First-principles data

HSE06 on r2SCAN+rVV10 geometries gives ZrO2 + 6.25 at.% Lu + 6.25 at.% Ta (cation basis), orthorhombic Pbca, antipolar (unstressed, disorder represented by a single Zr28Lu2Ta2O64 quasirandom cell) (remark: not checked against measurements) an energy of the highest filled state with respect to the polar Pca2_1 phase's, with the anions as the alignment reference of -0.12 eV and a conduction band minimum relative to that of the polar Pca21 phase (aligned at the anions) of -0.14 eV.
HSE06 on r2SCAN+rVV10 geometries predicts that tetragonal ZrO2 (P42/nmc) with cation sites 6.25% occupied by Sn and O sites 3.12% vacant, uncompensated (unstressed, disorder represented by a single Zr30Sn2O62 quasirandom cell) (remark: not checked against measurements) has an energy of the highest filled state with respect to the polar Pca2_1 phase's, with the anions as the alignment reference of 0.15 eV and a conduction band minimum relative to that of the polar Pca21 phase (aligned at the anions) of 0.52 eV.
HSE06 on r2SCAN+rVV10 geometries gives monoclinic P21/c-phase HfO2 containing Ce on 12.5% of the cation sites, with the dopants filling one cation plane and then the adjacent one, normal to the polar phase's c axis (relaxed lattice, Hf28Ce4O64 simulation cell) (remark: not checked against measurements) an energy of the highest filled state with respect to the polar Pca2_1 phase's, with the anions as the alignment reference of -0.03 eV and a conduction band minimum relative to that of the polar Pca21 phase (aligned at the anions) of -0.01 eV.
HSE06 on r2SCAN+rVV10 geometries predicts that antipolar orthorhombic (Pbca) HfO2 with Lu on 6.25% of the cation sites and compensating vacancies on 1.56% of the O sites (stress-free, one quasi-random Hf30Lu2O63 cell) (remark: not checked against measurements) has an energy of the highest filled state with respect to the polar Pca2_1 phase's, with the anions as the alignment reference of -0.10 eV and a conduction band minimum relative to that of the polar Pca21 phase (aligned at the anions) of -0.01 eV.